First-principles data

| Crystal | Space group | System | Theory | V/N [A^3/atom] |
|---|---|---|---|---|
| ferric sulfide | R3̄c, No. 167 | - | DFT (PBEsol) | 13 |
| CuPt-ordered In₂SbAs | R3m, No. 160 | - | PET-OMat-S (machine-learned potential) | 33 |
| RuPdZnPb | P4mm, No. 99 | -0.8% isotropic strain within the (001) plane | PET-MAD-S 1.6 (machine-learned potential) | 16 |
| ReSSe | R3m, No. 160 | - | rev-vdW-DF2 | 19 |
| Ti₄CN₃ | Pmmm, No. 47 | +4.5% isotropic strain within the (001) plane | MACE-MPA-0 (machine-learned potential) | 10 |
| TaNbO₅ | Cmcm, No. 63 | at 4 GPa | DFT (PBE) | 18 |
| Pt₂GeSi | Pmn2₁, No. 31 | at 5 GPa | DFT (PBE) | 16 |
| Mn₂AsP₂ | P6₃/mmc, No. 194 | +0.75% isotropic strain within the (112̄0) plane | rev-vdW-DF2 | 13 |